Q: What does transition-state theory on rev-vdW-DF2//r²SCAN+rVV10 give for the reaction Ru(PhEt)(Et-chd) → Ru(PhEt)* + Et-chd (Ru(PhEt)(Et-chd) = (1-ethyl-1,4-cyclohexadiene)(ethylbenzene)ruthenium) at a full inhibitor layer of trimethoxy(propyl)silane (bound by Si(nPr)(OMe)3 + H* → SiC5H13O2* + CH4O; 2.8 per nm²) on a-SiO2 with a surface OH coverage of 4.1 per nm² (1.45 nm² periodic slab, gas held at 10 Pa) (remark: not checked against measurements; crowded by its periodic images; from a constrained structure, not a true saddle; one patch of a glass that a learned potential made; the slab has a lower form; with estimated vibrations)?
A: The log10 of the rate constant of the reaction from the adsorbed state in s⁻¹ (250 °C) is -46.4.